At the PET-MAD-S 1.6 (machine-learned potential) level, the (0001) surface of β-Si3N4 (space group P63/m) (7.3 Å film) shows a surface energy of 3.00 J m-2. Experimentally, Si3N4 (phase not stated) has a mean surface energy of 1.8 J/m² (clean powder surface). At the EAM (force field) level, the (111) surface of L12 Au3Ni (film 9.2 angstroms in thickness) shows a surface energy of 1.04 J m-2. According to DFT (LDA), the (110) surface of PtNi3Al4 (space group P4/mmm) (film 10.2 angstroms in thickness) (remark: doubtful: it includes the strain energy of another functional's geometry) has a surface energy of 1.91 J m-2. At the DFT (PBEsol) level, the (010) surface of MgFeF4 (space group Cmmm) (film 6.8 angstroms in thickness) shows a surface energy of 0.57 J m-2. According to PET-OMat-S (machine-learned potential), the (010) surface of ordered TaGe0.5Si1.5 (space group Amm2) (film 9.3 angstroms in thickness) has a surface energy of 1.78 J m-2. At the DFT (PBE) level, the (010) surface of BaSrRh4Ge4 (space group C2/m) (4.2 Å film) (remark: doubtful: it includes the strain energy of another functional's geometry) shows a surface energy of 1.18 J m-2. According to PET-OMat-S (machine-learned potential), the (001) surface of CoCrSi2 (space group P21) (4.5 Å film) has a surface energy of 2.08 J m-2. At the PET-OMat-S (machine-learned potential) level, the (001) surface of gallium antimonide (space group Pa-3) (film 11.3 angstroms in thickness) shows a surface energy of 0.34 J m-2. At the EAM (force field) level, the (11-20) surface of omega-phase titanium (film 4.6 angstroms in thickness) shows a surface energy of 1.12 J m-2. Experiment gives Ti (P63/mmc) a mean surface energy of 1.7 J/m². At the DFT (PBE) level, the (100) surface of SnSiO4 (space group Pmn21) (5.9 Å film) (remark: doubtful: it includes the strain energy of another functional's geometry) shows a surface energy of 0.50 J m-2. At the BLYP level, the (001) surface of Ni3In2Bi2 (space group C2/m) (film 5.2 angstroms in thickness) shows a surface energy of 0.24 J m-2. According to DFT (PBE), the (110) surface of cubic zinc sulphide (film 11.4 angstroms in thickness) (remark: doubtful: it includes the strain energy of another functional's geometry) has a surface energy of 0.41 J m-2.